Computed values

When Ta(110)/Sr-ended orthorhombic perovskite-type SrHfO$_3$(101) is calculated with r2SCAN+rVV10, the interfacial distance is 2.44 Å.

When a PbF$_2$(110)/MgB$_7$(010) junction is calculated with r2SCAN+rVV10, the work per unit area to separate the interface into two free surfaces is 2.10 J/m^2, the smallest cross-interface atomic separation is 1.88 Å and the dipole potential step across the interface is -0.605 eV.

We ran HSE06 + SOC on the GaAsP (P content 31.25%)/ZnSTe (Te content 37.5%) heterojunction, coherently strained to (110)-oriented Ge and found that its valence band lineup (GaAs$_{0.6875}$P$_{0.3125}$ measured from ZnS$_{0.625}$Te$_{0.375}$) is 0.424 eV, its calculated band gap of GaAs$_{0.6875}$P$_{0.3125}$ is 1.51 eV and its calculated band gap of ZnS$_{0.625}$Te$_{0.375}$ is 1.99 eV.

We ran r2SCAN+rVV10 with HSE06 band edges on the TmTl(110)/SrO(100) interface, lattice match 2 (remark: this method failed a lab check: a barrier's change between two metals on one substrate; 4f levels left out) and found that its barrier height Φ$_{Bn}$ is 0.353 eV and its barrier height Φ$_{Bp}$ is 4.42 eV.

We ran r2SCAN+rVV10 with HSE06 band edges on Fm-3m Au(111) on P-3c1 Mg4Ta2O9(0001) (remark: this method failed a lab check: a barrier's change between two metals on one substrate) and found that its barrier height Φ$_{Bn}$ is 3.52 eV and its barrier height Φ$_{Bp}$ is 2.36 eV.

When the Li$_2$O(111)/trigonal Pr$_2$O$_3$(0001) heterojunction is calculated with r2SCAN+rVV10 with HSE06 band edges (remark: 4f levels left out), the valence band lineup (Li$_2$O measured from Pr$_2$O$_3$) is 0.465 eV and the conduction band lineup (Li$_2$O measured from Pr$_2$O$_3$) is 1.94 eV.

We ran r2SCAN on monoclinic NiCuAl$_3$ (P2/m) and found that its G is 94 GPa and its Young's modulus is 228 GPa.

We ran r2SCAN+rVV10 on an In(101)/ε-GaSe(0001) junction (remark: this method failed a lab check: work of separation) and found that its work per unit area to separate the interface into two free surfaces is 0.309 J/m^2.

When the MgWO$_4$(110)/ZnP$_2$(001) heterojunction is calculated with r2SCAN+rVV10 with HSE06 band edges, the valence band lineup (MgWO$_4$ measured from ZnP$_2$) is -3.80 eV and the conduction band lineup (MgWO$_4$ measured from ZnP$_2$) is -1.11 eV.

When Cmcm TaB(010) on Cmce KO(110) is calculated with r2SCAN+rVV10 (remark: this method failed a lab check: work of separation), the work per unit area to separate the interface into two free surfaces is 3.43 J/m^2.

When the (010) facet of orthorhombic CoNi (Pbcm) is calculated with r2SCAN, the workfunction is 4.76 eV.

When the BaZrO$_3$(100)/Si(110) heterojunction, lattice match 2 is calculated with r2SCAN+rVV10 with HSE06 band edges, the valence band lineup (BaZrO$_3$ measured from Si) is -2.41 eV and the conduction band lineup (BaZrO$_3$ measured from Si) is 1.16 eV.